Calculated properties

r²SCAN gives AlHN4ThY2 (101) (#140) a specific surface energy of 1.59 J/m2.
r2SCAN+rVV10 gives S2Sc2Te (010) (#71) a specific surface energy of 0.55 J/m2.
r²SCAN predicts that Cu3Hg2Pd2 (110) (#107) has a specific surface energy of 1.07 J/m2.
r²SCAN gives Ag7Al7F32MoRb (010) (#1) a specific surface energy of 0.58 J/m2.
r²SCAN gives the (001) surface of Zr2Al5Ge (Cmmm) a specific surface energy of 1.57 J/m2.
r²SCAN gives the (100) surface of BeSiB2P4 (I-4) a specific surface energy of 1.57 J/m2.
r²SCAN gives the (0001) surface of LiZr2O2 (R-3m) a specific surface energy of 0.63 J/m2.
r2SCAN+rVV10 gives InSSeTl (11-20) (#160) a specific surface energy of 0.54 J/m2.
r2SCAN+D4 predicts that alpha-germanium monoselenide (100) has a specific surface energy of 0.22 J/m2.
r²SCAN predicts that Ca5Sb3 (0001) (#193) has a specific surface energy of 0.52 J/m2.
r²SCAN gives Hf6Pd16Si7 (110) (#225) a specific surface energy of 1.77 J/m2.
r²SCAN gives BiLi2MgSe4Tl (11-20) (#160) a specific surface energy of 0.48 J/m2.
r²SCAN predicts that the (11-20) surface of NaCuZnTe2 (P3m1) has a specific surface energy of 0.28 J/m2.
r²SCAN predicts that Eu2O11Te4 (201) (#15) (remark: may be polar) has a specific surface energy of 0.55 J/m2.
r²SCAN predicts that B2MgN2 (10-14) (#166) has a specific surface energy of 0.47 J/m2.
r²SCAN predicts that the (310) surface of YVRu2 (Fm-3m) has a specific surface energy of 1.73 J/m2.
r²SCAN gives B4Bi2Zr3 (0001) (#187) a specific surface energy of 0.04 J/m2.
r2SCAN+rVV10 gives RbScTe2 (20-23) (#194) a specific surface energy of 0.48 J/m2.
r²SCAN gives B2C2Sr (001) (#140) a specific surface energy of 1.26 J/m2.
r²SCAN predicts that a (02-21)-oriented surface of NaLaTi2O6 (sodium lanthanum titanate) (#155) has a specific surface energy of 1.04 J/m2.
PBEsol gives GaS4Y4Zr (110) (#87) a specific surface energy of 1.00 J/m2.
PBEsol predicts that B2Ni7Sc3 (11-23) (#194) (spin-unpolarized) has a specific surface energy of 2.35 J/m2.
r²SCAN gives CoCuHf3InIrSb2 (110) (#6) a specific surface energy of 1.01 J/m2.
r²SCAN predicts that HoOs4Sc (0001) (#186) has a specific surface energy of 2.46 J/m2.
r²SCAN gives In2Ru3Zr2 (001) (#139) a specific surface energy of 0.62 J/m2.
r²SCAN predicts that BCr2O6V (100) (#33) has a specific surface energy of 1.64 J/m2.
r²SCAN predicts that In2Mg2O5 (110) (#55) (remark: may be polar) has a specific surface energy of 1.84 J/m2.
r²SCAN gives Ca9Ge2S8 (001) (#8) (remark: may be polar) a specific surface energy of 0.43 J/m2.
r²SCAN gives the (111) surface of Cs3Ge13Si4 (Fd-3m) a specific surface energy of 0.28 J/m2.
r²SCAN predicts that rocksalt magnesium sulphide (100) (#225) has a specific surface energy of 0.49 J/m2.
r²SCAN gives the (120) surface of Ga3BO6 (Pnma) a specific surface energy of 1.46 J/m2.
r2SCAN+U+rVV10 predicts that a (10-1)-oriented surface of NaCuO2 (sodium cuprate(III)) (#12) has a specific surface energy of 0.48 J/m2.